Simulation summary

r2SCAN + spin-orbit coupling run on YNiSn [Pnma], r2SCAN structure, axes b < a < c finished: areal ballistic conductance for transport normal to the (001) plane = 0.326 ×10¹⁵ S/m², areal ballistic conductance for transport normal to the (100) plane = 0.369 ×10¹⁵ S/m², areal ballistic conductance for transport normal to the (010) plane = 0.535 ×10¹⁵ S/m², areal ballistic conductance for transport normal to the (110) plane = 0.492 ×10¹⁵ S/m², areal ballistic conductance for transport normal to the (101) plane = 0.353 ×10¹⁵ S/m², areal ballistic conductance for transport normal to the (011) plane = 0.501 ×10¹⁵ S/m²
PBEsol run on ZrNi2Si2 [I4/mmm], r²SCAN geometry finished: areal ballistic conductance for transport normal to the (001) plane = 0.905 ×10¹⁵ S/m², areal ballistic conductance for transport normal to the (100) plane = 0.706 ×10¹⁵ S/m², areal ballistic conductance for transport normal to the (110) plane = 0.680 ×10¹⁵ S/m², areal ballistic conductance for transport normal to the (101) plane = 0.753 ×10¹⁵ S/m², areal ballistic conductance for transport normal to the (111) plane = 0.690 ×10¹⁵ S/m²
LAK run on SrZn5 [Pnma], relaxed using the r2SCAN functional, b the shortest axis and a the longest finished: areal ballistic conductance for transport normal to the (001) plane = 0.370 ×10¹⁵ S/m², areal ballistic conductance for transport normal to the (100) plane = 0.348 ×10¹⁵ S/m², areal ballistic conductance for transport normal to the (010) plane = 0.377 ×10¹⁵ S/m², areal ballistic conductance for transport normal to the (110) plane = 0.369 ×10¹⁵ S/m², areal ballistic conductance for transport normal to the (101) plane = 0.373 ×10¹⁵ S/m², areal ballistic conductance for transport normal to the (011) plane = 0.379 ×10¹⁵ S/m²
r²SCAN run on Li2Ni12P7 [P-6], r²SCAN geometry finished: areal ballistic conductance for transport normal to the (0001) plane = 0.545 ×10¹⁵ S/m², areal ballistic conductance for transport normal to the (10-10) plane = 0.335 ×10¹⁵ S/m², areal ballistic conductance for transport normal to the (11-20) plane = 0.335 ×10¹⁵ S/m², areal ballistic conductance for transport normal to the (10-11) plane = 0.509 ×10¹⁵ S/m²